Formula & Symmetry & System & Theory & Average lattice thermal conductivity at room temperature from the Boltzmann transport equation with r2SCAN+U [W/(m K)] & Lowest directional κ$_{L}$ at room temperature (r2SCAN+U, phonon BTE) [W/(m K)] & Ratio of κ$_{ph}$ along the most conductive direction to that along the least conductive (300 K, Boltzmann equation, r²SCAN+U) & Average phonon linewidth-to-frequency ratio at room temperature from the Boltzmann transport equation with r2SCAN+U [%] & Wave-like tunneling fraction of the lattice thermal conductivity at room temperature from the Boltzmann transport equation with r2SCAN+U [%] & κ$_{l}$,avg at room temperature and grain size d = 20 nm from r²SCAN+U [W/(m K)] \\
\hline
BeWO$_{4}$ (beryllium tungstate) & I4$_{1}$/amd, No. 141 & temperature: 300, grain: 20 & Boltzmann equation in r²SCAN+U & 22.86 & 20.18 & 1.20 & 1.20 & 2.00 & 6.8 \\